Calculated properties

Task: estimate the r2SCAN meta-GGA result for trigonal ZnCm<sub>6</sub>Si<sub>2</sub>S<sub>14</sub> in P3.
Answer: electron effective mass m<sub>n</sub>* (density of states) 1.6 m₀, effective DOS N<sub>c</sub> (T = 300 K) 5.1e+19 cm⁻³, splitting between the lowest CB and the next like-spin CB 0.18 eV, ΔE from CBM to opposite-spin CBM 0.02 eV, hole effective mass 3.7 m₀ and hole DOS mass m<sub>dh</sub> 6.1 m₀

Q: What does r2SCAN+U give for monoclinic manganese sulfate in C2/c?
A: The electron effective mass m<sub>n</sub>* (density of states) is 0.74 m₀, the effective DOS N<sub>c</sub> (T = 300 K) is 1.6e+19 cm⁻³, the splitting between the lowest CB and the next like-spin CB is 0.48 eV, the hole effective mass is 6.7 m₀, the hole DOS mass m<sub>dh</sub> is 8.4 m₀ and the effective density of states in the valence band at 300 K is 6.1e+20 cm⁻³.

Q: What does r2SCAN+rVV10 give for triclinic selenium disulfide in P1?
A: The electron effective mass m<sub>n</sub>* (density of states) is 0.92 m₀, the effective DOS N<sub>c</sub> (T = 300 K) is 2.2e+19 cm⁻³, the energy distance from the lowest conduction band to the next is 0.65 eV, the hole effective mass is 1.7 m₀, the hole DOS mass m<sub>dh</sub> is 3.3 m₀ and the effective density of states in the valence band at 300 K is 1.5e+20 cm⁻³.

Task: estimate the r2SCAN+rVV10 result for C6H2Cl3NO2 in P-1.
Answer: electron effective mass m<sub>n</sub>* (density of states) 13 m₀, effective DOS N<sub>c</sub> (T = 300 K) 1.2e+21 cm⁻³, energy distance from the lowest conduction band to the next 0.02 eV, hole effective mass 5.1 m₀, hole DOS mass m<sub>dh</sub> 5.4 m₀ and effective density of states in the valence band at 300 K 3.1e+20 cm⁻³

Task: estimate the r2SCAN+rVV10 result for orthorhombic sulfur in P2<sub>1</sub>2<sub>1</sub>2<sub>1</sub>.
Answer: electron effective mass m<sub>n</sub>* (density of states) 1.0 m₀, effective DOS N<sub>c</sub> (T = 300 K) 2.7e+19 cm⁻³, energy distance from the lowest conduction band to the next 0.15 eV, hole effective mass 2.0 m₀, hole DOS mass m<sub>dh</sub> 3.4 m₀ and effective density of states in the valence band at 300 K 1.6e+20 cm⁻³

Task: estimate the r2SCAN meta-GGA result for monoclinic K<sub>3</sub>Li<sub>2</sub>IO<sub>6</sub> in C2/m.
Answer: electron effective mass m<sub>n</sub>* (density of states) 0.57 m₀, effective DOS N<sub>c</sub> (T = 300 K) 1.1e+19 cm⁻³, energy distance from the lowest conduction band to the next 3.11 eV, hole effective mass 6.8 m₀, hole DOS mass m<sub>dh</sub> 9.4 m₀ and effective density of states in the valence band at 300 K 7.2e+20 cm⁻³

Q: What does r2SCAN+rVV10 give for Bi3AuS5 in C2/m?
A: The electron effective mass m<sub>n</sub>* (density of states) is 0.35 m₀, the effective DOS N<sub>c</sub> (T = 300 K) is 5.2e+18 cm⁻³, the energy distance from the lowest conduction band to the next is 0.26 eV, the hole effective mass is 0.34 m₀, the hole DOS mass m<sub>dh</sub> is 0.30 m₀ and the effective density of states in the valence band at 300 K is 4e+18 cm⁻³.

Task: estimate the r2SCAN meta-GGA result for rhombohedral CaPd(BO<sub>3</sub>)<sub>2</sub> in R-3.
Answer: electron effective mass m<sub>n</sub>* (density of states) 11 m₀, effective DOS N<sub>c</sub> (T = 300 K) 9.3e+20 cm⁻³, energy distance from the lowest conduction band to the next 0.17 eV, hole effective mass 2.4 m₀, hole DOS mass m<sub>dh</sub> 8.2 m₀ and effective density of states in the valence band at 300 K 5.9e+20 cm⁻³

Q: What does r2SCAN meta-GGA give for RuSbO4 in P2_1/c?
A: The electron effective mass m<sub>n</sub>* (density of states) is 5.9 m₀, the effective DOS N<sub>c</sub> (T = 300 K) is 3.6e+20 cm⁻³, the splitting between the lowest CB and the next like-spin CB is 0.00 eV, the hole effective mass is 5.0 m₀, the hole DOS mass m<sub>dh</sub> is 8.1 m₀ and the effective density of states in the valence band at 300 K is 5.8e+20 cm⁻³.

Task: estimate the r2SCAN meta-GGA result for monoclinic NaAgCO<sub>3</sub> in C2/c.
Answer: electron effective mass m<sub>n</sub>* (density of states) 1.8 m₀, effective DOS N<sub>c</sub> (T = 300 K) 6e+19 cm⁻³, energy distance from the lowest conduction band to the next 0.61 eV, hole effective mass 2.0 m₀, hole DOS mass m<sub>dh</sub> 3.3 m₀ and effective density of states in the valence band at 300 K 1.5e+20 cm⁻³

Task: estimate the r2SCAN meta-GGA result for trigonal Sr<sub>3</sub>Ir<sub>2</sub>H<sub>12</sub> in P-3m1.
Answer: electron effective mass m<sub>n</sub>* (density of states) 3.5 m₀, effective DOS N<sub>c</sub> (T = 300 K) 1.6e+20 cm⁻³, energy distance from the lowest conduction band to the next 0.66 eV, hole effective mass 8.9 m₀, hole DOS mass m<sub>dh</sub> 18 m₀ and effective density of states in the valence band at 300 K 1.9e+21 cm⁻³

Task: estimate the r2SCAN+rVV10 result for hexagonal Nb<sub>3</sub>TeI<sub>7</sub> in P6<sub>3</sub>mc.
Answer: electron effective mass m<sub>n</sub>* (density of states) 1.3 m₀, effective DOS N<sub>c</sub> (T = 300 K) 3.7e+19 cm⁻³, energy distance from the lowest conduction band to the next 0.17 eV, hole effective mass 8.3 m₀, hole DOS mass m<sub>dh</sub> 13 m₀ and effective density of states in the valence band at 300 K 1.2e+21 cm⁻³

Q: What does r2SCAN+rVV10 give for orthorhombic chlorogermane in Cmc2<sub>1</sub>?
A: The electron effective mass m<sub>n</sub>* (density of states) is 0.89 m₀, the effective DOS N<sub>c</sub> (T = 300 K) is 2.1e+19 cm⁻³, the energy distance from the lowest conduction band to the next is 1.36 eV, the hole effective mass is 1.5 m₀, the hole DOS mass m<sub>dh</sub> is 2.4 m₀ and the effective density of states in the valence band at 300 K is 9.4e+19 cm⁻³.

Q: What does r2SCAN+rVV10 give for C4H6AgN3O3S in P-1?
A: The electron effective mass m<sub>n</sub>* (density of states) is 2.4 m₀, the effective DOS N<sub>c</sub> (T = 300 K) is 9.1e+19 cm⁻³, the energy distance from the lowest conduction band to the next is 0.58 eV, the hole effective mass is 14 m₀, the hole DOS mass m<sub>dh</sub> is 15 m₀ and the effective density of states in the valence band at 300 K is 1.5e+21 cm⁻³.

Task: estimate the r2SCAN+U result for SrLaCrO4 in I4mm.
Answer: electron effective mass m<sub>n</sub>* (density of states) 0.73 m₀, effective DOS N<sub>c</sub> (T = 300 K) 1.6e+19 cm⁻³, splitting between the lowest CB and the next like-spin CB 0.51 eV, hole effective mass 4.1 m₀, hole DOS mass m<sub>dh</sub> 6.9 m₀ and effective density of states in the valence band at 300 K 4.6e+20 cm⁻³

Q: What does r2SCAN meta-GGA give for NaTiSbO5 in C2/c?
A: The electron effective mass m<sub>n</sub>* (density of states) is 1.4 m₀, the effective DOS N<sub>c</sub> (T = 300 K) is 4e+19 cm⁻³, the energy distance from the lowest conduction band to the next is 1.23 eV, the hole effective mass is 5.4 m₀, the hole DOS mass m<sub>dh</sub> is 9.4 m₀ and the effective density of states in the valence band at 300 K is 7.2e+20 cm⁻³.

Task: estimate the r2SCAN meta-GGA result for rhombohedral Ca<sub>3</sub>NpO<sub>6</sub> in R-3.
Answer: electron effective mass m<sub>n</sub>* (density of states) 24 m₀, effective DOS N<sub>c</sub> (T = 300 K) 3e+21 cm⁻³, splitting between the lowest CB and the next like-spin CB 0.00 eV, ΔE from CBM to opposite-spin CBM 0.01 eV, hole DOS mass m<sub>dh</sub> 35 m₀ and effective density of states in the valence band at 300 K 5.2e+21 cm⁻³

Q: What does r2SCAN+rVV10 give for Tl3Sc3NpSe8 in R-3m?
A: The electron effective mass m<sub>n</sub>* (density of states) is 5.7 m₀, the effective DOS N<sub>c</sub> (T = 300 K) is 3.4e+20 cm⁻³, the splitting between the lowest CB and the next like-spin CB is 0.04 eV, the hole effective mass is 0.33 m₀, the hole DOS mass m<sub>dh</sub> is 0.39 m₀ and the effective density of states in the valence band at 300 K is 6.1e+18 cm⁻³.

Q: What does r2SCAN meta-GGA give for cubic Na<sub>6</sub>O(SO<sub>4</sub>)<sub>2</sub> in Fm-3m?
A: The electron effective mass m<sub>n</sub>* (density of states) is 0.51 m₀, the effective DOS N<sub>c</sub> (T = 300 K) is 9e+18 cm⁻³, the energy distance from the lowest conduction band to the next is 1.59 eV and the energy separation ΔE to the next valence band is 0.00 eV.

Q: What does r2SCAN+U+rVV10 give for rhombohedral Na<sub>2</sub>SrVCl<sub>6</sub> in R3?
A: The electron effective mass m<sub>n</sub>* (density of states) is 9.5 m₀, the effective DOS N<sub>c</sub> (T = 300 K) is 7.4e+20 cm⁻³, the splitting between the lowest CB and the next like-spin CB is 0.00 eV, the ΔE from CBM to opposite-spin CBM is 0.63 eV, the hole effective mass is 20 m₀ and the hole DOS mass m<sub>dh</sub> is 17 m₀.

Q: What does r2SCAN+rVV10 give for monoclinic C<sub>13</sub>H<sub>16</sub>N<sub>2</sub>O<sub>2</sub> in Cc?
A: The electron effective mass m<sub>n</sub>* (density of states) is 5.1 m₀, the effective DOS N<sub>c</sub> (T = 300 K) is 2.9e+20 cm⁻³, the energy distance from the lowest conduction band to the next is 0.00 eV, the hole effective mass is 30 m₀, the hole DOS mass m<sub>dh</sub> is 16 m₀ and the effective density of states in the valence band at 300 K is 1.5e+21 cm⁻³.

Q: What does r2SCAN meta-GGA give for orthorhombic BaB<sub>2</sub>S<sub>4</sub> in Cccm?
A: The electron effective mass m<sub>n</sub>* (density of states) is 0.64 m₀, the effective DOS N<sub>c</sub> (T = 300 K) is 1.3e+19 cm⁻³, the energy distance from the lowest conduction band to the next is 0.96 eV, the hole effective mass is 0.97 m₀, the hole DOS mass m<sub>dh</sub> is 1.9 m₀ and the effective density of states in the valence band at 300 K is 6.6e+19 cm⁻³.

Task: estimate the r2SCAN meta-GGA result for NaLiTiS3 in P21/m.
Answer: electron effective mass m<sub>n</sub>* (density of states) 3.7 m₀, effective DOS N<sub>c</sub> (T = 300 K) 1.8e+20 cm⁻³, energy distance from the lowest conduction band to the next 0.02 eV, hole effective mass 0.87 m₀, hole DOS mass m<sub>dh</sub> 1.6 m₀ and effective density of states in the valence band at 300 K 4.9e+19 cm⁻³

Q: What does r2SCAN+rVV10 give for monoclinic TlScCl<sub>4</sub> in P2/c?
A: The electron effective mass m<sub>n</sub>* (density of states) is 5.5 m₀, the effective DOS N<sub>c</sub> (T = 300 K) is 3.3e+20 cm⁻³, the energy distance from the lowest conduction band to the next is 0.00 eV, the hole effective mass is 1.3 m₀, the hole DOS mass m<sub>dh</sub> is 1.8 m₀ and the effective density of states in the valence band at 300 K is 5.8e+19 cm⁻³.

Task: estimate the r2SCAN meta-GGA result for Na2Cd3(P2O7)2 in P-1.
Answer: electron effective mass m<sub>n</sub>* (density of states) 0.47 m₀, effective DOS N<sub>c</sub> (T = 300 K) 8.1e+18 cm⁻³, energy distance from the lowest conduction band to the next 2.10 eV, hole effective mass 7.6 m₀, hole DOS mass m<sub>dh</sub> 7.7 m₀ and effective density of states in the valence band at 300 K 5.4e+20 cm⁻³

Q: What does r2SCAN+rVV10 give for triclinic C<sub>26</sub>H<sub>36</sub>MnN<sub>2</sub>O<sub>14</sub> in P-1?
A: The electron effective mass m<sub>n</sub>* (density of states) is 11 m₀, the effective DOS N<sub>c</sub> (T = 300 K) is 9.5e+20 cm⁻³, the splitting between the lowest CB and the next like-spin CB is 0.04 eV, the ΔE from CBM to opposite-spin CBM is 0.00 eV, the hole DOS mass m<sub>dh</sub> is 8.7 m₀ and the effective density of states in the valence band at 300 K is 6.4e+20 cm⁻³.

Task: estimate the r2SCAN+U result for triclinic lithium iron hydroxyphosphate in P-1.
Answer: electron effective mass m<sub>n</sub>* (density of states) 22 m₀, effective DOS N<sub>c</sub> (T = 300 K) 2.6e+21 cm⁻³, splitting between the lowest CB and the next like-spin CB 0.02 eV, hole effective mass 5.9 m₀, hole DOS mass m<sub>dh</sub> 9.5 m₀ and effective density of states in the valence band at 300 K 7.4e+20 cm⁻³

Q: What does r2SCAN+rVV10 give for BaYCuTe3 in P21/m?
A: The electron effective mass m<sub>n</sub>* (density of states) is 0.84 m₀, the effective DOS N<sub>c</sub> (T = 300 K) is 1.9e+19 cm⁻³, the energy distance from the lowest conduction band to the next is 0.44 eV, the hole effective mass is 0.77 m₀, the hole DOS mass m<sub>dh</sub> is 1.4 m₀ and the effective density of states in the valence band at 300 K is 4e+19 cm⁻³.

Task: estimate the r2SCAN meta-GGA result for rhombohedral CaZn<sub>2</sub>TeO<sub>6</sub> in R3.
Answer: electron effective mass m<sub>n</sub>* (density of states) 0.34 m₀, effective DOS N<sub>c</sub> (T = 300 K) 5e+18 cm⁻³, energy distance from the lowest conduction band to the next 3.57 eV, hole effective mass 7.1 m₀, hole DOS mass m<sub>dh</sub> 9.1 m₀ and effective density of states in the valence band at 300 K 6.9e+20 cm⁻³

Q: What does r2SCAN+rVV10 give for tetragonal CdGa<sub>2</sub>SnAs<sub>4</sub> in I-42m?
A: The electron effective mass m<sub>n</sub>* (density of states) is 0.027 m₀, the effective DOS N<sub>c</sub> (T = 300 K) is 1.1e+17 cm⁻³, the energy distance from the lowest conduction band to the next is 1.35 eV, the hole effective mass is 0.33 m₀, the hole DOS mass m<sub>dh</sub> is 0.79 m₀ and the effective density of states in the valence band at 300 K is 1.8e+19 cm⁻³.

Task: estimate the r2SCAN+U+rVV10 result for monoclinic Ni(NH<sub>3</sub>)<sub>2</sub>C<sub>2</sub>O<sub>4</sub> in C2/c.
Answer: electron effective mass m<sub>n</sub>* (density of states) 7.5 m₀, effective DOS N<sub>c</sub> (T = 300 K) 5.1e+20 cm⁻³, splitting between the lowest CB and the next like-spin CB 0.27 eV, hole effective mass 4.5 m₀, hole DOS mass m<sub>dh</sub> 4.3 m₀ and effective density of states in the valence band at 300 K 2.2e+20 cm⁻³

Q: What does r2SCAN meta-GGA give for orthorhombic CsMgZn<sub>3</sub>P<sub>3</sub> in Pmm2?
A: The electron effective mass m<sub>n</sub>* (density of states) is 0.48 m₀, the effective DOS N<sub>c</sub> (T = 300 K) is 8.2e+18 cm⁻³, the energy distance from the lowest conduction band to the next is 0.83 eV, the hole effective mass is 1.2 m₀, the hole DOS mass m<sub>dh</sub> is 2.8 m₀ and the effective density of states in the valence band at 300 K is 1.2e+20 cm⁻³.